When CuO (monoclinic, C2/c) is measured, the cohesive energy is 3.8272 eV per atom (0 K). When CuO (tenorite, C2/c) is measured, the density is 6.4 g/cm³.
Q: What does r2SCAN meta-GGA give for CuO (cupric oxide) (space group C2/c)?
A: The density is 6.79 g/cm³, the energy above competing phases is 88 meV/atom and the cohesive energy is 4.04 eV/atom.